Computed values

[HISS] HZO (HfZrO4) in No. 7, Sc–H defect pair (Sc(Hf)–H(i)), net magnetization 0 μB (q = 0), 1 μB (q = -1) (remark: one charge is never the lowest (negative U); from an extrapolated curve; such values missed their lab check): reorganization energy in charge state -1, from the optimized geometry of charge state 0 = 0.96 eV, Huang-Rhys parameter for charge state -1, from the relaxed geometry of charge state 0 = 18
[DFT-HSE06] 4H-silicon carbide, N–O defect pair (N(C)–O(C)), hk configuration on the C sublattice, M = 1 μB (q = 0) and 0 μB (q = -1), metastable geometry in the 0 charge state (remark: one charge is never the lowest (negative U); it has rearranged away from the named sites; from an extrapolated curve; such values missed their lab check): reorganization energy in charge state -1, from the optimized geometry of charge state 0 = 0.96 eV
[DFT-HSE06] β-silicon nitride, P–O defect pair (P(Si)–O(i)), N↑ − N↓ equivalent to 0 μB at q = +1 and 1 μB at q = 0, higher-lying local minimum at q = 0 (remark: the pair isn't bound at some charges; such values missed their lab check): reorganization energy in charge state +1, from the optimized geometry of charge state 0 = 1.85 eV, Huang-Rhys parameter for charge state +1, from the relaxed geometry of charge state 0 = 30, effective vibrational energy ħΩ of the charge +1 state along the +1/0 configuration coordinate = 58 meV, reorganization energy in charge state 0, from the optimized geometry of charge state +1 = 1.33 eV, Huang-Rhys parameter for charge state 0, from the relaxed geometry of charge state +1 = 21, effective vibrational energy ħΩ of the charge 0 state along the +1/0 configuration coordinate = 58 meV
[HISS] gallium arsenide (GaAs), substitutional Ag impurity at the Ga site (Ag(Ga)), net magnetization 2 μB (q = 0), 1 μB (q = -1) (remark: such values missed their lab check): reorganization energy in charge state 0, from the optimized geometry of charge state -1 = 0.12 eV, Huang-Rhys parameter for charge state 0, from the relaxed geometry of charge state -1 = 8.1, effective vibrational energy ħΩ of the charge 0 state along the 0/-1 configuration coordinate = 14 meV, reorganization energy in charge state -1, from the optimized geometry of charge state 0 = 0.13 eV, Huang-Rhys parameter for charge state -1, from the relaxed geometry of charge state 0 = 8.5, effective vibrational energy ħΩ of the charge -1 state along the 0/-1 configuration coordinate = 15 meV
[HISS] monoclinic HfO2 in P21/c, In on Hf's site next to Nb on Hf's site, net spin 1 μB at charge +1 and 0 μB at charge 0 (remark: from an extrapolated curve; such values missed their lab check): reorganization energy in charge state +1, from the optimized geometry of charge state 0 = 1.36 eV, Huang-Rhys parameter for charge state +1, from the relaxed geometry of charge state 0 = 42
[DD-r2SCAN] silicon (Si), Pt–F defect pair (Pt(Si)–F(i)), N↑ − N↓ equivalent to 1 μB at q = 0 and 0 μB at q = -1, higher-lying local minimum at q = -1 (remark: such values missed their lab check): reorganization energy in charge state 0, from the optimized geometry of charge state -1 = 0.14 eV, Huang-Rhys parameter for charge state 0, from the relaxed geometry of charge state -1 = 8.2, effective vibrational energy ħΩ of the charge 0 state along the 0/-1 configuration coordinate = 17 meV, reorganization energy in charge state -1, from the optimized geometry of charge state 0 = 0.12 eV, Huang-Rhys parameter for charge state -1, from the relaxed geometry of charge state 0 = 7.7, effective vibrational energy ħΩ of the charge -1 state along the 0/-1 configuration coordinate = 16 meV
[DD-r2SCAN] sapphire (alumina), La–vacancy defect pair (La(Al)–V(O)), net magnetization 1 μB (q = -1), 0 μB (q = -2) (remark: the spin is unsure; a lower electronic state was found; such values missed their lab check): reorganization energy in charge state -1, from the optimized geometry of charge state -2 = 1.24 eV, Huang-Rhys parameter for charge state -1, from the relaxed geometry of charge state -2 = 21, effective vibrational energy ħΩ of the charge -1 state along the -1/-2 configuration coordinate = 48 meV, reorganization energy in charge state -2, from the optimized geometry of charge state -1 = 1.18 eV, Huang-Rhys parameter for charge state -2, from the relaxed geometry of charge state -1 = 21, effective vibrational energy ħΩ of the charge -2 state along the -1/-2 configuration coordinate = 44 meV
[DFT-HSE06] aluminum nitride (AlN), Ca–vacancy defect pair (Ca(Al)–V(Al)), N↑ − N↓ equivalent to 2 μB at q = -2 and 1 μB at q = -3, higher-lying local minimum at q = -2 (remark: the pair isn't bound at some charges; such values missed their lab check): reorganization energy in charge state -2, from the optimized geometry of charge state -3 = 0.64 eV, Huang-Rhys parameter for charge state -2, from the relaxed geometry of charge state -3 = 10, effective vibrational energy ħΩ of the charge -2 state along the -2/-3 configuration coordinate = 52 meV, reorganization energy in charge state -3, from the optimized geometry of charge state -2 = 0.78 eV, Huang-Rhys parameter for charge state -3, from the relaxed geometry of charge state -2 = 12, effective vibrational energy ħΩ of the charge -3 state along the -2/-3 configuration coordinate = 56 meV